Computed values

Formula  Symmetry  System  Functional  Remark  Result  experimental value
Li2InSb  P4/mmm, no. 123  +2.4% equibiaxial strain in (001)  DFT (LDA)  -  near-Fermi-level density of states (DOS, window half-width ≈ 0.2 eV) 0.310 states/eV per atom  -
ScB2N3  Cmcm, no. 63  -  DFT (LDA)  doubtful: it includes the strain energy of another functional's geometry  formation energy from the elements -1.18 eV/atom  -
FeSb2  I4/mcm, no. 140  uniaxial strain ε = -1% along [001]  DFT (PBEsol)  -  strain averaged over the two transverse directions 0.261 %  -
Ag2Ca2SbAs  Pmm2, no. 25  -  revPBE  -  near-Fermi-level density of states (DOS, window half-width ≈ 0.2 eV) 0.301 states/eV per atom  -
NiSi  Pmmn  -  DFT (PBE)  doubtful: it includes the strain energy of another functional's geometry  formation energy from the elements -0.43 eV/atom  NiSi (Pnma): formation enthalpy -89.6 kJ/mol, or -0.464 eV/atom (298 K)
MgAl  R-3m, no. 166  -  DFT (PBE)  -  lowest zone-center optical phonon frequency (negative if imaginary) 148.7 cm⁻¹  -
SiO2  Pnma  -  TPSS  doubtful: it includes the strain energy of another functional's geometry  formation energy from the elements -2.73 eV/atom  SiO2 (alpha, P3121): formation enthalpy -910.94 kJ/mol (298 K)
tetragonal Sr2MgWO6  -  -2% equibiaxial strain in (001)  PET-OMAD-S (machine-learned potential)  -  volume 12.0 Å³/atom  -
ordered Hf0.25Zr0.75O2  I-42m, no. 121  -  GLLB-SC  -  calculated bandgap energy 7.28 eV  -
Li3As  P6/mmm, no. 191  -  DFT (PBE)  doubtful  average electron effective mass 0.39 m0  -
Rb4HCl3  I4/mmm, no. 139  -  DFT (PBEsol)  -  theoretical density 2.789 g/cm^3; mean nearest-neighbour distance 3.165 angstrom; cell parameter a 6.455 angstrom; lattice constant c 25.68 angstrom  -
Sn2Si3CGe4  R3m, no. 160  -  PET-MAD-S 1.6 (machine-learned potential)  -  formation energy from the elements 0.40 eV/atom  -
ordered PbS0.375Se0.625  Pm, no. 6  +0.8% equibiaxial strain in (001)  DFT (PBEsol)  doubtful  average electron effective mass 0.12 m0  -
LaYO3  C2/m, no. 12  -3% equibiaxial strain in (001)  DFT (PBEsol)  -  hole effective mass (harmonic mean over directions) 1.845 m0; E(ε) − E(0) 23.79 meV per atom; mean in-plane normal stress in the tension-positive convention -8.724 GPa  -
YCd4BiO4  P4/mmm  -  DFT (PBE)  -  compression modulus 69 GPa  -
Ni3Cu3Si2  Pmm2, no. 25  -  PET-OMat-S (machine-learned potential)  -  lowest zone-center optical phonon frequency (negative if imaginary) 114.9 cm⁻¹  -
Zn2SeTe  R3m  -  MACE-MPA-0 (machine-learned potential)  without LO-TO splitting  maximum zone-center phonon frequency (no LO-TO splitting) 192 cm⁻¹  -
Sr2HfTiO6  I4/m  -1% uniaxial strain along [110]  DFT (PBE)  -  volume 13.0 Å³/atom  -
MgTe3  P-421m, no. 113  -1% equibiaxial strain in (001)  DFT (PBEsol)  -  cell parameter a 7.694 angstrom; lattice constant c 4.382 angstrom; theoretical density 5.212 g/cm^3; mean nearest-neighbour distance 2.838 angstrom; shortest Mg nearest-neighbour distance 2.833 angstrom; longest Mg bond length in the first coordination shell 2.833 angstrom  -
Ba5Bi3  P63/mcm, no. 193  uniaxial strain ε = -1% along [1-100]  DFT (PBEsol)  -  cell parameter a 10.10 angstrom; lattice constant c 7.807 angstrom; theoretical density 6.283 g/cm^3; mean nearest-neighbour distance 3.526 angstrom; shortest Bi nearest-neighbour distance 3.466 angstrom; longest Bi bond length in the first coordination shell 4.504 angstrom  unstrained Ba5Bi3 (Mn5Si3 type, P63/mcm): a = 10.13, c = 7.79 Å (X-ray diffraction), density 6.31 g/cm³ (X-ray diffraction)
rhombohedral GeSe  R3m, no. 160  -  PET-MAD-S 1.6 (machine-learned potential)  doubtful: it relaxed to a cell whose proportions differ from the given one's by over 8%  lowest zone-center optical phonon frequency (negative if imaginary) 127.7 cm⁻¹  -
GaB2N2P  P3m1, no. 156  -  DFT (LDA)  -  formation energy from the elements -0.60 eV/atom  -
GaB3N3P  Pmm2, no. 25  -  PBE+D3(BJ)  -  volume 11.6 Å³/atom  -
TaVS5  I4mm, no. 107  -  DFT (r2SCAN)  -  volume 31.5 Å³/atom  -